DFT results

Q: What does r2SCAN meta-GGA give for Mn4Co3Ni (space group P4/mmm)?
A: The mean Bader basin volume (Mn) is 10.7 Å³, the mean Bader basin volume (Co) is 12.6 Å³ and the mean Bader basin volume (Ni) is 13.3 Å³.

Task: estimate the r2SCAN meta-GGA result for Ag3Mo3O9(AsO4) (space group P-1, No. 2).
Answer: mean Bader basin volume (Ag) 19.1 Å³, mean Bader basin volume (Mo) 9.2 Å³, mean Bader basin volume (As) 7.6 Å³ and mean Bader basin volume (O) 13.6 Å³